Computed values

| Crystal | Symmetry | System | Theory | Remark | Result |
|---|---|---|---|---|---|
| tetragonal Zn2Pt6VNb3 | I4mm | - | r2SCAN meta-GGA | - | density of states within about 0.4 eV of the Fermi energy 0.507 states/eV per atom; largest normal-mode wavenumber at the simulation cell's Brillouin-zone center 253.6 cm-1; enthalpy of mixing ΔH_mix from the P4/mmm end members V2Pt3Zn and Nb2Pt3Zn 6.780 meV/atom |
| tetragonal VNbY2O8 | I-4m2 | - | r2SCAN meta-GGA | - | E_form -3.37 eV atom⁻¹ |
| Na2ZnSiS4 | I-4 | - | GGA-PBEsol | - | bulk modulus B 36 GPa |
| monoclinic ordered Hf0.5Zr0.5S2 | P2/m | -1.6% (001) biaxial strain | r2SCAN+D3(BJ) | - | computed minimum direct band gap 1.267 eV |
| monoclinic AlBN2 | Pm | +1.2% (100) biaxial strain | r2SCAN+rVV10 | - | E_strained − E_unstrained 2.344 meV/atom; avg. in-plane stress (+ = tension) 3.573 GPa |
| tetragonal LaMgGe2 | P4/mmm | - | rev-vdW-DF2 | - | mean atomic volume 22.8 Å³ per atom |
| monoclinic HfNa2BaSe3S | Cm | - | DD-RSH-CAM | - | computed E_gap 3.56 eV |
| orthorhombic ZnBa3O4 | Cmmm | - | GGA-PBEsol | - | mean atomic volume 18.8 Å³ per atom |
| tetragonal RhReZr2 | P4/mmm | constrained to the Zr2FeRh lattice | GGA-PBEsol | - | lowest Γ-point phonon frequency excluding acoustic modes (imaginary reported as negative) 133.8 cm-1 |
| cubic IrNaAgKH6 | F-43m | - | DFT-LDA | - | E_form -0.25 eV atom⁻¹ |
| tetragonal AlNb2Ti | P42/mmc | - | r2SCAN meta-GGA | - | density of states within about 0.2 eV of the Fermi energy 1.269 states/eV per atom |
| HfRhBi | F-43m | - | DFT-LDA | without LO-TO splitting | top zone-centre optical mode 192 cm-1 |